| Crystal | Space group | Method | Result |
|---|---|---|---|
| Cs1 Mo1 O6 Sb1 | No. 46 | r²SCAN | 5p orbital population per Cs atom (occupied states) 6.0; VBM-referenced center of mass of the occupied Cs 5p partial DOS -5.95 eV; 4d orbital population per Mo atom (occupied states) 3.4; VBM-referenced center of mass of the occupied Mo 4d partial DOS -4.21 eV; 5s orbital population per Sb atom (occupied states) 0.6; VBM-referenced center of mass of the occupied Sb 5s partial DOS -8.03 eV |
| YPt4Au8 | I4/mmm | r²SCAN | 4d orbital population per Y atom (occupied states) 1.8; Y 4d-band center vs. E_F (occupied states) -3.76 eV; 5d orbital population per Pt atom (occupied states) 9.1; Pt 5d-band center vs. E_F (occupied states) -2.93 eV; 5d orbital population per Au atom (occupied states) 9.7; Au 5d-band center vs. E_F (occupied states) -4.21 eV |
| Pd2 Rh3 | No. 166 | r²SCAN | 4d orbital population per Rh atom (occupied states) 8.1; Rh 4d-band center vs. E_F (occupied states) -3.03 eV; 4d orbital population per Pd atom (occupied states) 9.3; Pd 4d-band center vs. E_F (occupied states) -2.81 eV |
| Ca3Ga2Si3 | Cmcm | r²SCAN | 4s orbital population per Ga atom (occupied states) 1.2; Ga 4s-band center vs. E_F (occupied states) -7.52 eV; 4p orbital population per Ga atom (occupied states) 2.8; Ga 4p-band center vs. E_F (occupied states) -3.25 eV; 3p orbital population per Si atom (occupied states) 3.4; Si 3p-band center vs. E_F (occupied states) -3.11 eV |
| Ba5PdAu2O | Cmc21 | r²SCAN | 5p orbital population per Ba atom (occupied states) 5.9; Ba 5p-band center vs. E_F (occupied states) -14.12 eV; 4d orbital population per Pd atom (occupied states) 9.7; Pd 4d-band center vs. E_F (occupied states) -2.85 eV; 5d orbital population per Au atom (occupied states) 9.9; Au 5d-band center vs. E_F (occupied states) -4.49 eV |
| C3 Cr2 In3 Sc4 | No. 15 | r²SCAN | 3d orbital population per Sc atom (occupied states) 1.8; 3d orbital population per Cr atom (occupied states) 4.9; Cr 3d-band center vs. E_F (occupied states) -2.01 eV; 5s orbital population per In atom (occupied states) 1.2; In 5s-band center vs. E_F (occupied states) -5.28 eV; 5p orbital population per In atom (occupied states) 2.2 |
| Al4 Ce3 Si6 | No. 164 | r²SCAN | 3p orbital population per Si atom (occupied states) 3.0; Si 3p-band center vs. E_F (occupied states) -3.36 eV |
| Au4 Ca1 Ga2 Sc1 | No. 166 | r²SCAN | 4p orbital population per Ga atom (occupied states) 2.7; Ga 4p-band center vs. E_F (occupied states) -3.34 eV |
| Y12Ni6Sn | Im-3 | r²SCAN | 4d orbital population per Y atom (occupied states) 2.1; Y 4d-band center vs. E_F (occupied states) -1.58 eV; 3d orbital population per Ni atom (occupied states) 8.9; Ni 3d-band center vs. E_F (occupied states) -2.04 eV; 5s orbital population per Sn atom (occupied states) 1.4; Sn 5s-band center vs. E_F (occupied states) -7.52 eV |
| B1 C1 Ta4 | No. 10 | r²SCAN | 5d orbital population per Ta atom (occupied states) 3.8; Ta 5d-band center vs. E_F (occupied states) -2.49 eV; 2p orbital population per B atom (occupied states) 2.6; B 2p-band center vs. E_F (occupied states) -3.12 eV; 2p orbital population per C atom (occupied states) 3.3; C 2p-band center vs. E_F (occupied states) -4.35 eV |
| C14H14N4O2 | P21/c | r2SCAN+rVV10 | 2p orbital population per C atom (occupied states) 2.7; VBM-referenced center of mass of the occupied C 2p partial DOS -4.96 eV; 1s orbital population per H atom (occupied states) 0.7; VBM-referenced center of mass of the occupied H 1s partial DOS -5.73 eV; 2p orbital population per O atom (occupied states) 4.7; VBM-referenced center of mass of the occupied O 2p partial DOS -2.50 eV |
| Zr6MnAu2 | P-62m | r²SCAN | 4d orbital population per Zr atom (occupied states) 3.1; Zr 4d-band center vs. E_F (occupied states) -1.55 eV; 3d orbital population per Mn atom (occupied states) 5.9; Mn 3d-band center vs. E_F (occupied states) -2.09 eV; 5d orbital population per Au atom (occupied states) 9.5; Au 5d-band center vs. E_F (occupied states) -5.27 eV |